Within PBEsol, the band of the scissor of GeH2 bonded to two Si (2 modes per cell) at the reacting site before the step H* + H* → H2(g) (with one atom from each of two neighbouring top atoms that aren't dimerised (GeH-H and GeH-H); each site atom also has an outer H) on Si(001)-(2×1):H surface (simulation cell of 2.4 nm²) (remark: not checked against measurements; rough, from few k-points) is found to have an in-plane IR intensity per cell (x + y) of 20 km/mol.
The band of the torsion of CH3 bonded to N (3 modes per cell) at the reacting site after the step O-H* + HfCp(NMe2)3 → O-Hf(C5H5)(NMe2)2* + HNMe2 on α-cristobalite SiO2(101) with 4.9 single silanols per nm² (1.6 nm² cell) was studied in r2SCAN+rVV10 (remark: not checked against measurements; the product may have lower forms; less sure, as it couples to atoms that were held), where its integrated IR absorption intensity per cell, polarised along the surface normal equals 7.4 km/mol.
Within r2SCAN+rVV10, the band of the symmetric N-H stretch of weakly hydrogen-bonded NH2 bonded to Al (6 modes per cell) on AlN(0001), with NH2 on three in four of the top Al atoms and NH3 on the rest (1.0 nm² cell) (remark: not checked against measurements; the slab has an unscreened polarization field) is found to have an integrated IR absorption intensity per cell, polarised along the surface normal of 0.1 km/mol.
The band of the O-H stretch of hydrogen-bonded OH bonded to two Al (2 modes per cell) at the reacting site before the step O-H* + HfI4 → O-HfI3* + HI on hydroxylated α-Al2O3(0001), with 15.3 bridging OH per nm² (1.4 nm² cell) was studied in PBEsol (remark: not checked against measurements; rough, from few k-points), where its in-plane IR intensity per cell (x + y) equals 1400 km/mol.
Within PBEsol, the band of the rock of CH3 bonded to Si (mixed with the antisymmetric Si-C stretch of CH3 bonded to Si; the 3rd highest in wavenumber of 3 such; 2 modes per cell) at the reacting site after the step O-H* + SiMe3(NMe2) → O-SiMe3* + HNMe2 on HfO2(001) (monoclinic, hydroxylated, 7.6 bridging OH/nm²) (simulation cell of 1.1 nm²) (remark: not checked against measurements; the product may have lower forms; rough, from few k-points) is found to have an in-plane IR intensity per cell (x + y) of 1.9 km/mol.
The band of the bend of GeH bonded to two Ge (mixed with the bend of H bonded to two Ge; the lower in wavenumber of 2 such; one mode per cell) at the reacting site after the step H* + H* → H2(g) (with both atoms from the first of two neighbouring top atoms that aren't dimerised (GeH-H and GeH-H); each site atom also has an outer H) on Ge(001)-(2×1):H surface (simulation cell of 2.6 nm²) was studied in PBEsol (remark: not checked against measurements; the product may have lower forms), where its integrated IR absorption intensity per cell, polarised along the surface normal equals 0.3 km/mol.
Within rev-vdW-DF2, the band of the antisymmetric deformation of CH3 bonded to N (8 modes per cell) at the reacting site after the step N-H* + HfCp(NMe2)3 → N-Hf(C5H5)(NMe2)2* + HNMe2 on β-Si3N4(0001) functionalized with NH2 at 6.0/nm² and NH at 6.0/nm² (simulation cell of 1.5 nm²) (remark: not checked against measurements; the product may have lower forms) is found to have an integrated IR absorption intensity per cell, polarised along the surface normal of 21 km/mol.
Within r2SCAN+rVV10, the band of the symmetric C-H stretch of CH3 bonded to Si (3 modes per cell) at the reacting site after the step O-H* + SiMe3(NMe2) → O-SiMe3* + HNMe2 on OH-terminated 4H-SiC(0001) (one OH per surface Si atom) (simulation cell of 1.0 nm²) (remark: not checked against measurements; an idealized termination; the product may have lower forms) is found to have an integrated IR absorption intensity per cell, polarised along the surface normal of 9.7 km/mol.
The band of the Si-H stretch of SiH3 bonded to Si (one mode per cell) at the reacting site after the step SiH4(g) → SiH3* + H* (at the two atoms of one dimer (bare Si and bare Si)) on clean Si0.5Ge0.5(001)-2×1 (simulation cell of 2.5 nm²) was studied in PBEsol (remark: not checked against measurements; the product may have lower forms), where its integrated IR absorption intensity per cell, polarised along the surface normal equals 9.3 km/mol.
The band of the up-and-down vibration of H bonded to three Ru (one mode per cell) at the reacting site after the step aniline → NHPh* + H* (aniline dissociates at a bond to H) on bare Ru(0001) (1.0 nm² cell) was studied in rev-vdW-DF2 (remark: not checked against measurements; the product may have lower forms), where its integrated IR absorption intensity per cell, polarised along the surface normal equals 0.0 km/mol.
The band of the O-H stretch of OH bonded to three In (one mode per cell) at the reacting site after the step O-H* + MoO2Cl2 → O-MoO2Cl* + HCl on hydroxyl-bearing (111) face of In2O3 (bixbyite structure) with 3.4 OH per nm² in bridging sites (simulation cell of 1.8 nm²) was studied in PBEsol (remark: not checked against measurements; noisy force constants; the product may have lower forms), where its integrated IR absorption intensity per cell, polarised along the surface normal equals 21 km/mol.
The band of the symmetric O-H stretch of hydrogen-bonded OH2 bonded to Zn (4 modes per cell) on hydroxylated wurtzite ZnO(10-10) slab bearing 3.0 terminal OH groups, 3.0 bridging OH groups and 3.0 H2O molecules per square nanometer (simulation cell of 1.3 nm²) was studied in PBEsol (remark: not checked against measurements), where its integrated IR absorption intensity per cell, polarised along the surface normal equals 370 km/mol.